Simulation summary

alpha-quartz germanium(IV) oxide(0001), 9.4 Å thick film
functional: DFT-LDA
ionization potential (IP): 8.4 eV

rhombohedral MgSiN$_{2}$ (magnesium silicon nitride) (space group R$\bar{3}$m, no. 166), (11$\bar{2}$0) slab, 4.2 Å thick film
functional: r2SCAN+rVV10
ionization potential (IP): 4.1 eV

Al2CS (space group R3m), (11-20) surface, 3.5 Å film
functional: DFT (r2SCAN)
ionization potential (IP): 5.0 eV

InGaS2 (space group Pmn21), (100) surface, 7.6 Å film
functional: LAK
ionization potential (IP): 6.0 eV

CdCl2-type CoCl2 (space group R-3m), sheet, 3 layers
functional: rev-vdW-DF2
ionization potential (IP): 6.4 eV

MoSTe, selenium-for-sulfur substitution (Se$_{\mathrm{S}}$) in a sheet, 1 out of 12
functional: hybrid DFT (HSE06)
remark: doubtful
ionization potential (IP): 4.9 eV

orthorhombic CuSbS$_{2}$ (copper antimony disulphide) (space group Pnma, no. 62), (100) slab, 6.0 Å thick film
functional: PBE+D3(BJ)
ionization potential (IP): 4.9 eV
experimental value: CuSbS2 (Pnma): ionisation energy = 4.98 eV (surface cleaned in vacuo, no thermal treatment, Sb- and S-rich surface, XPS)

tetragonal CuLiO(110) (space group I4/mmm, no. 139), 6.0 Å thick film
functional: RPBE
ionization potential (IP): 3.9 eV

orthorhombic SSeW (space group Imm2, no. 44), 2D sheet, number of layers: 1
functional: r2SCAN+rVV10
ionization potential (IP): 5.5 eV

cubic Ag2O (space group Pn-3m), (111) surface, 10.9 Å film
functional: DFT (r2SCAN)
ionization potential (IP): 5.1 eV

cubic CsKS(110) (space group F$\bar{4}$3m, no. 216), 13.7 Å thick film
functional: RPBE
ionization potential (IP): 2.5 eV

orthorhombic B$_{3}$NP$_{2}$(100) (space group Imm2, no. 44), 9.0 Å thick film
functional: SCAN
ionization potential (IP): 5.9 eV

orthorhombic Li$_{2}$GeO$_{3}$ (lithium metagermanate) (space group Cmc2$_{1}$, no. 36), (100) slab, 14.5 Å thick film
functional: PBE+D3(BJ)
ionization potential (IP): 6.0 eV

monoclinic ordered In$_{0.5}$Al$_{0.5}$N(010) (space group Cm, no. 8), 5.0 Å thick film
functional: BLYP+D3
ionization potential (IP): 4.8 eV

monoclinic Bi$_{2}$Sb$_{2}$SeTe$_{5}$ (space group Pm, no. 6), 2D sheet, 2 layers thick
functional: HSE06@PBE
remark: doubtful
ionization potential (IP): 4.9 eV

ordered In0.5Ga0.25Al0.25N (11-20) (space group No. 160), film 6.7 angstroms in thickness
functional: DFT (PBE)
ionization potential (IP): 5.3 eV